Calculated properties

crystal, case, theory, ²⁷Al nuclear quadrupole coupling constant (NQCC) [MHz], N↑ − N↓ in the atom's Voronoi cell [electrons]
2H-AlN, "Ag dopant on an Al site (AgAl), charge 0, spin 1, about C1 symmetry, nucleus: Al with 4 N at 1.87 to 1.89 Å, 1.87 Å from the atom with the most spin, the higher in axial coupling's size of 2 such", DD-PBE0 on HSE06 geometries, -2.75, 0.002